Relaxed structures from a DFT study of In on P's site at the P core of the 30° Shockley partial in InP (F-43m)

They can include metastable forms and reference structures, such as a clean host or a free molecule. Learned potentials proposed many of the starting structures, and made any amorphous part.

The defect in the dipole's cell (In289P287, charge +2), relaxed in r2SCAN:
576
Lattice="22.3452 -20.4671 0.9988 21.172 20.4671 -0.9253 0 0 16.707" pbc="T T T"
P 13.01 9.805 -0.404
In 27.54 7.214 -0.251
P 27.51 9.762 -0.253
In 15.441 10.636 -0.275
In 29.909 10.62 -0.344
P 15.471 13.201 -0.253
P 17.891 6.386 -0.224
P 25.138 6.365 -0.186
In 20.308 7.224 -0.188
P 20.284 9.781 -0.206
In 22.696 10.625 -0.201
P 22.703 13.183 -0.164
In 17.899 14.04 -0.173
In 25.112 14.027 -0.196
P 22.802 2.963 -0.098
In 25.202 3.815 -0.125
P 17.973 16.602 -0.08
P 25.154 16.589 -0.11
In 20.404 17.464 -0.057
In 22.934 0.412 0.041
In 15.749 0.426 0.059
In 20.689 -2.984 0.174
In 27.996 -2.993 0.247
P 13.364 -0.438 0.163
In 13.469 -3.015 0.285
P 30.526 -7.222 0.396
In 11.183 -6.58 0.448
P 32.97 -3.749 0.376
In 32.947 -6.341 0.488
P 11.174 -4.081 0.467
P 8.739 -7.314 0.617
In 6.398 -3.057 0.767
In 35.422 -3.019 0.809
P 6.7 -0.474 0.927
In 4.253 0.44 1.029
P 42.97 -0.443 1.108
P 35.729 -0.456 1.182
In 40.58 0.433 1.168
P 4.449 2.992 1.246
In 6.872 3.875 1.278
In 9.73 -0.706 1.368
P 6.931 6.423 1.416
In 36 3.93 1.47
P 35.986 6.458 1.538
In 33.561 0.672 1.583
In 9.371 7.229 1.613
P 11.906 3.088 1.722
P 33.577 3.152 1.695
In 31.147 7.274 1.714
P 31.134 9.812 1.734
In 11.8 10.675 1.667
P 14.261 6.434 1.768
P 28.759 6.391 1.838
P 16.663 9.808 1.825
In 26.286 10.58 1.843
In 28.792 3.845 1.882
In 14.345 3.886 1.852
P 21.51 6.365 1.909
In 23.918 7.204 1.9
In 16.687 7.253 1.854
P 23.88 9.753 1.887
In 19.085 10.639 1.882
P 26.262 13.123 1.881
P 19.101 13.197 1.916
In 21.518 14.043 1.935
P 19.169 2.971 1.959
P 26.416 2.964 1.971
In 21.579 3.813 1.977
P 21.58 16.603 2.026
In 23.996 17.459 2.002
P 24.182 -0.442 2.127
P 31.393 -0.433 2.096
In 19.316 0.422 2.132
In 26.577 0.416 2.105
In 21.965 -16.615 2.245
P 16.912 -0.43 2.176
In 12.116 0.608 2.182
P 19.55 -17.477 2.285
P 22.017 -14.059 2.33
In 24.433 -13.205 2.341
In 21.993 -6.389 2.338
P 21.925 -3.834 2.264
In 17.072 -2.983 2.29
In 24.336 -2.993 2.279
In 17.224 -13.173 2.382
P 17.206 -10.627 2.413
P 24.451 -10.646 2.371
In 19.616 -9.783 2.368
In 26.869 -9.796 2.419
P 19.582 -7.231 2.35
P 26.861 -7.234 2.389
In 14.735 -6.395 2.432
P 14.675 -3.838 2.38
P 29.25 -3.823 2.37
In 31.681 -2.991 2.427
In 29.284 -6.392 2.466
In 9.85 -3.184 2.507
P 31.729 -10.665 2.564
In 12.374 -9.824 2.552
P 12.349 -7.283 2.586
P 34.164 -7.213 2.606
In 7.497 -6.553 2.724
In 36.602 -6.409 2.825
P 7.484 -4.033 2.818
P 36.655 -3.838 2.909
In 39.105 -3.009 3.005
P 3.041 -0.444 3.09
In 0.639 0.435 3.14
In 7.774 0.639 3.084
P 39.312 -0.447 3.222
In 36.954 0.478 3.297
P 8.119 3.111 3.429
P 37.118 3.016 3.551
In 34.786 7.266 3.65
P 10.587 6.377 3.744
In 10.615 3.809 3.78
In 32.327 3.94 3.803
P 32.366 6.463 3.794
In 13.014 7.241 3.843
P 13.012 9.812 3.779
In 29.923 10.626 3.838
In 27.54 7.229 3.93
P 27.518 9.776 3.924
In 15.439 10.646 3.905
P 15.461 13.213 3.926
P 15.52 2.973 3.975
P 29.991 2.999 3.987
In 17.947 3.816 4.035
P 17.885 6.375 3.956
P 25.142 6.371 3.988
In 20.303 7.218 3.995
P 20.282 9.776 3.973
In 22.695 10.623 3.981
P 22.707 13.183 4.017
In 17.89 14.044 4.003
In 25.118 14.031 3.984
P 22.804 2.964 4.072
In 25.199 3.821 4.051
P 17.951 16.606 4.094
P 25.168 16.596 4.077
In 20.378 17.466 4.117
P 27.782 -0.452 4.219
P 20.566 -0.44 4.203
In 15.621 0.418 4.223
In 22.958 0.415 4.197
In 30.139 0.466 4.16
P 23.157 -17.475 4.33
In 25.579 -16.616 4.343
In 20.704 -2.991 4.343
P 13.163 -0.423 4.323
In 18.366 -16.603 4.382
P 25.639 -14.058 4.432
In 20.814 -13.197 4.422
P 23.21 -7.237 4.433
In 18.369 -6.392 4.439
P 18.303 -3.84 4.367
P 25.57 -3.839 4.385
In 13.426 -2.987 4.439
In 27.989 -3.003 4.435
P 18.4 -14.049 4.462
In 28.057 -13.197 4.503
P 20.819 -10.641 4.455
P 28.089 -10.636 4.521
In 16 -9.794 4.512
In 23.233 -9.794 4.455
P 15.966 -7.245 4.499
In 25.627 -6.397 4.466
P 13.603 -10.667 4.606
In 30.516 -9.796 4.635
P 30.524 -7.221 4.578
P 32.972 -3.759 4.577
In 11.114 -6.4 4.664
In 32.948 -6.352 4.674
P 11.036 -3.832 4.673
P 8.732 -7.3 4.806
In 6.417 -3.054 4.912
In 35.424 -3.006 4.999
P 6.686 -0.467 5.084
In 4.258 0.435 5.182
P 42.894 -0.438 5.261
In 40.504 0.437 5.333
P 35.699 -0.44 5.364
P 4.448 2.99 5.43
In 6.863 3.89 5.535
P 6.925 6.437 5.611
In 35.991 3.923 5.673
P 35.983 6.452 5.731
In 9.364 7.24 5.807
In 33.536 0.674 5.885
P 11.839 2.899 5.93
P 33.564 3.155 5.892
In 31.141 7.276 5.898
P 31.137 9.81 5.911
In 11.799 10.677 5.851
In 14.273 3.803 6.038
P 14.231 6.369 5.95
P 28.754 6.393 6.014
In 16.659 7.219 6.031
P 16.648 9.782 5.998
In 26.307 10.612 6.021
P 19.187 2.973 6.133
P 26.402 2.963 6.146
In 28.776 3.85 6.079
P 21.524 6.372 6.086
In 23.932 7.216 6.078
P 23.901 9.77 6.065
In 19.071 10.625 6.057
P 19.091 13.185 6.088
P 26.297 13.164 6.063
In 21.506 14.038 6.108
In 21.595 3.818 6.154
P 21.562 16.598 6.192
In 23.971 17.468 6.17
P 16.951 -0.436 6.266
P 24.151 -0.448 6.303
P 31.362 -0.446 6.282
In 19.348 0.422 6.265
In 26.536 0.414 6.283
In 21.945 -16.611 6.421
P 21.919 -3.839 6.444
In 17.082 -2.989 6.44
P 19.528 -17.477 6.463
P 22.007 -14.056 6.506
In 24.423 -13.199 6.518
P 24.445 -10.642 6.547
In 19.615 -9.787 6.548
P 19.579 -7.235 6.531
In 21.99 -6.393 6.517
P 14.689 -3.852 6.498
In 24.329 -2.998 6.457
In 12.089 0.396 6.537
In 17.221 -13.177 6.565
P 17.205 -10.631 6.596
In 26.865 -9.796 6.602
P 26.856 -7.235 6.569
In 14.751 -6.408 6.586
P 29.241 -3.827 6.556
In 31.673 -3.001 6.628
P 31.727 -10.658 6.747
In 12.382 -9.845 6.694
P 12.366 -7.307 6.687
In 29.279 -6.395 6.651
P 34.163 -7.214 6.792
In 7.527 -6.468 6.905
In 9.927 -3.124 6.889
In 36.595 -6.395 7.009
P 7.525 -3.919 7.007
P 36.641 -3.824 7.103
In 39.092 -3.003 7.187
P 2.976 -0.435 7.216
In 0.588 0.44 7.276
In 7.677 0.453 7.276
P 39.285 -0.443 7.407
In 36.91 0.46 7.537
P 8.092 2.973 7.601
P 9.926 -0.644 7.733
P 37.106 3.005 7.745
In 34.774 7.279 7.841
In 10.566 3.756 7.949
P 10.575 6.335 7.913
In 32.324 3.943 8.014
P 32.356 6.472 7.972
In 12.998 7.22 8.017
P 13.006 9.794 7.955
In 29.913 10.628 8.01
P 15.555 2.977 8.144
P 17.895 6.388 8.13
In 27.543 7.222 8.115
P 20.284 9.781 8.148
P 27.515 9.771 8.102
In 15.433 10.634 8.077
P 15.462 13.201 8.095
P 29.982 2.997 8.158
In 17.968 3.836 8.203
In 25.206 3.817 8.239
P 25.143 6.369 8.168
In 20.312 7.225 8.168
In 22.698 10.624 8.156
P 22.699 13.18 8.191
In 17.889 14.039 8.177
In 25.106 14.027 8.159
P 25.128 16.583 8.243
In 30.092 0.458 8.33
P 22.807 2.964 8.255
P 17.956 16.599 8.263
In 20.38 17.467 8.293
P 27.733 -0.452 8.38
P 20.539 -0.433 8.386
In 15.854 0.441 8.378
In 22.941 0.412 8.383
P 23.137 -17.474 8.501
In 25.558 -16.607 8.512
P 18.29 -3.833 8.541
In 20.695 -2.985 8.519
P 13.518 -0.484 8.459
In 18.345 -16.607 8.565
P 18.397 -14.053 8.642
P 25.629 -14.051 8.606
In 20.808 -13.199 8.602
P 20.816 -10.644 8.633
In 23.229 -9.797 8.634
P 23.206 -7.24 8.612
In 18.364 -6.388 8.617
In 25.621 -6.399 8.645
P 25.559 -3.842 8.563
In 13.546 -3.042 8.623
In 27.973 -2.997 8.616
In 28.05 -13.195 8.695
P 28.084 -10.635 8.705
In 15.992 -9.79 8.692
P 15.958 -7.238 8.677
P 13.588 -10.646 8.785
In 30.512 -9.794 8.818
P 30.523 -7.221 8.759
In 11.18 -6.583 8.816
P 11.228 -4.067 8.819
P 32.98 -3.756 8.762
In 32.946 -6.342 8.857
P 8.741 -7.299 8.971
In 6.347 -3.019 9.1
In 35.424 -2.932 9.194
P 6.381 -0.454 9.245
P 42.921 -0.439 9.437
In 4.055 0.472 9.361
In 40.534 0.431 9.492
P 35.609 -0.387 9.577
P 4.41 3.005 9.605
In 6.863 3.836 9.682
P 6.922 6.395 9.784
In 35.935 3.89 9.863
P 35.983 6.43 9.903
P 9.978 -0.653 9.98
In 9.359 7.214 9.976
In 11.795 10.669 10.026
P 11.895 2.925 10.067
P 33.53 3.12 10.053
P 14.245 6.385 10.12
In 31.139 7.291 10.073
P 31.135 9.827 10.086
In 14.307 3.827 10.2
P 28.761 6.383 10.195
In 16.669 7.23 10.206
P 16.654 9.789 10.174
P 23.905 9.776 10.241
In 19.075 10.63 10.234
In 26.312 10.622 10.199
P 26.308 13.176 10.231
P 19.187 2.977 10.311
P 26.42 2.964 10.332
In 21.595 3.822 10.334
In 28.809 3.831 10.279
P 21.526 6.376 10.263
In 23.935 7.221 10.257
P 19.091 13.189 10.266
In 21.507 14.039 10.286
P 31.263 -0.459 10.388
P 21.56 16.598 10.373
In 23.971 17.462 10.352
P 16.968 -0.428 10.516
P 24.154 -0.444 10.487
In 12.249 0.408 10.46
In 19.361 0.428 10.484
In 26.546 0.414 10.47
P 19.525 -17.481 10.636
In 21.935 -16.611 10.597
P 21.913 -3.836 10.619
In 17.106 -2.983 10.638
In 24.324 -2.995 10.635
P 22.003 -14.057 10.684
In 17.212 -13.183 10.744
In 24.418 -13.203 10.698
P 24.439 -10.645 10.727
In 19.612 -9.788 10.725
P 19.577 -7.234 10.707
P 26.846 -7.239 10.747
In 21.987 -6.391 10.694
P 14.719 -3.857 10.731
P 29.222 -3.841 10.729
In 33.509 0.655 10.686
P 17.204 -10.633 10.771
In 26.856 -9.796 10.782
In 14.761 -6.41 10.781
In 29.267 -6.399 10.826
In 9.969 -3.129 10.803
In 31.638 -2.967 10.775
P 31.725 -10.677 10.921
In 12.385 -9.842 10.901
P 12.376 -7.304 10.923
P 34.165 -7.22 10.967
In 7.539 -6.448 11.07
P 7.562 -3.896 11.133
In 36.599 -6.403 11.175
In 7.827 0.419 11.161
P 36.665 -3.839 11.258
In 39.114 -3.01 11.362
P 2.935 -0.444 11.443
In 0.562 0.441 11.493
P 39.379 -0.459 11.581
In 36.992 0.381 11.657
P 8.146 2.923 11.742
P 37.109 2.957 11.907
In 34.784 7.265 12.005
In 10.604 3.737 12.095
P 10.585 6.321 12.079
P 13.008 9.792 12.13
In 32.381 3.985 12.172
P 32.355 6.506 12.152
In 13.004 7.218 12.189
In 29.923 10.649 12.187
P 15.536 2.976 12.323
P 30.043 2.964 12.341
P 17.891 6.381 12.307
P 25.15 6.374 12.345
In 20.308 7.224 12.345
In 27.55 7.233 12.286
P 20.287 9.782 12.324
P 27.524 9.783 12.278
In 15.435 10.634 12.252
In 22.7 10.63 12.331
P 15.463 13.2 12.271
In 25.124 14.041 12.332
P 22.812 2.968 12.433
In 17.956 3.824 12.382
In 25.21 3.82 12.413
P 22.713 13.189 12.364
In 17.89 14.038 12.357
P 25.183 16.602 12.408
In 30.124 0.393 12.52
P 17.959 16.598 12.451
In 20.384 17.464 12.477
P 27.739 -0.453 12.583
P 13.288 -0.449 12.642
P 20.565 -0.433 12.582
In 15.699 0.428 12.564
In 22.961 0.418 12.573
P 23.13 -17.472 12.678
In 18.33 -16.619 12.737
In 25.551 -16.603 12.693
P 18.305 -3.832 12.735
P 25.553 -3.843 12.741
In 20.707 -2.985 12.705
P 18.396 -14.061 12.818
P 25.628 -14.048 12.787
In 20.805 -13.203 12.782
P 20.812 -10.645 12.813
In 23.225 -9.797 12.813
P 23.201 -7.24 12.791
In 18.373 -6.386 12.799
In 25.617 -6.398 12.823
In 13.487 -3.005 12.798
In 27.968 -2.998 12.789
In 28.052 -13.201 12.859
P 28.088 -10.639 12.874
In 16.005 -9.788 12.871
P 15.971 -7.239 12.866
P 30.53 -7.218 12.928
P 32.989 -3.731 12.911
P 13.613 -10.669 12.959
In 30.515 -9.793 12.986
In 11.136 -6.419 12.982
In 32.948 -6.32 13.021
P 11.096 -3.854 12.964
P 8.738 -7.272 13.148
In 6.426 -3.012 13.261
P 6.643 -0.444 13.301
In 35.46 -2.982 13.354
In 4.242 0.437 13.469
In 33.605 0.651 13.497
P 42.932 -0.444 13.662
In 40.545 0.43 13.705
P 35.852 -0.475 13.79
P 4.446 2.987 13.76
In 6.888 3.827 13.814
P 6.934 6.389 13.938
In 35.969 3.906 14.007
P 35.991 6.445 14.081
In 9.365 7.221 14.134
P 33.585 3.099 14.226
In 11.796 10.675 14.195
P 11.87 2.925 14.256
P 14.241 6.381 14.298
In 31.139 7.29 14.253
P 31.134 9.824 14.263
In 14.29 3.821 14.383
In 28.812 3.829 14.403
P 21.523 6.373 14.438
P 28.761 6.381 14.367
In 16.667 7.228 14.382
In 23.931 7.217 14.43
P 16.654 9.789 14.35
P 23.9 9.771 14.416
In 19.076 10.631 14.409
In 26.307 10.613 14.374
P 19.1 13.192 14.442
P 26.298 13.165 14.411
P 19.182 2.975 14.487
P 26.423 2.965 14.506
In 21.591 3.819 14.508
In 21.517 14.045 14.459
P 21.59 16.606 14.546
In 24.009 17.468 14.516
P 31.496 -0.377 14.6
In 19.329 0.424 14.645
P 16.925 -0.426 14.664
P 24.161 -0.443 14.681
In 26.552 0.416 14.66
P 19.531 -17.48 14.81
In 21.942 -16.614 14.777
P 21.919 -3.835 14.807
In 17.079 -2.979 14.808
In 24.329 -2.994 14.817
In 12.14 0.418 14.761
P 22.009 -14.058 14.863
In 17.22 -13.176 14.917
In 24.423 -13.199 14.878
P 24.447 -10.641 14.903
In 19.614 -9.783 14.906
P 19.578 -7.23 14.892
P 26.862 -7.229 14.919
In 14.746 -6.395 14.95
In 21.989 -6.389 14.876
P 14.684 -3.837 14.894
P 29.257 -3.816 14.894
In 31.673 -2.916 14.93
P 17.206 -10.628 14.956
In 12.384 -9.844 15.037
In 26.866 -9.79 14.951
P 12.368 -7.309 15.024
In 29.285 -6.382 14.994
P 31.728 -10.672 15.09
P 34.164 -7.214 15.134
In 9.951 -3.167 15.153
In 7.528 -6.467 15.26
P 7.535 -3.921 15.341
In 36.604 -6.42 15.358
P 36.669 -3.858 15.446
In 7.725 0.469 15.435
In 39.112 -3.008 15.546
P 9.968 -0.655 15.521
P 3.093 -0.436 15.598
In 0.673 0.428 15.665
P 39.371 -0.456 15.794
In 37.013 0.462 15.849
P 8.109 2.973 15.927
P 37.134 3.006 16.079
In 34.776 7.294 16.172
In 10.577 3.776 16.264
In 32.361 3.933 16.288
P 10.579 6.352 16.251
P 32.367 6.466 16.322
In 13.005 7.233 16.361
P 15.54 2.976 16.5
P 30.016 3.001 16.512
In 30.187 0.459 16.629
In 17.956 3.83 16.555
P 27.813 -0.441 16.745
P 20.529 -0.433 16.757
P 23.158 -17.479 16.851
In 18.367 -16.605 16.916
In 25.581 -16.622 16.854
P 18.282 -3.827 16.909
P 25.577 -3.834 16.916
P 18.407 -14.051 16.994
P 25.642 -14.062 16.958
In 20.816 -13.196 16.958
In 28.062 -13.204 17.017
P 20.823 -10.641 16.988
P 28.09 -10.641 17.045
In 15.988 -9.781 17.045
In 23.236 -9.792 16.989
P 15.948 -7.228 17.042
P 23.216 -7.236 16.966
In 18.356 -6.382 16.975
In 25.631 -6.392 16.996
P 13.581 -10.63 17.141
In 30.517 -9.798 17.16
